anatase TiO2 co-doped with 1 La substituting for Ti and 1 interstitial Li per 8 formula units, lowest-energy configuration found, zero stress, space group P1 by r2SCAN+rVV10 (remark: not checked against measurements) -> ⟨La–X⟩ bond length 2.350 Å, effective number of neighbours coordinating lanthanum 5.7, ⟨Ti–X⟩ bond length 1.937 Å, effective number of neighbours coordinating titanium 5.5, ⟨Li–X⟩ bond length 1.928 Å, effective number of neighbours coordinating lithium 5
Sn in place of one Al atom 2.7 Å below the Al-terminated γ-TiAl(110) surface, indices of the four-atom cell by BEEF-vdW on rescaled rev-vdW-DF2 geometries (remark: the same calculation in rev-vdW-DF2 missed its lab check on pure metals) -> E_sub (Sn replacing Al, solid α-Sn and solid Al references) 0.45 eV, segregation energy relative to the equivalent site 5.5 Å below the surface (negative if this site is favored) 0.00 eV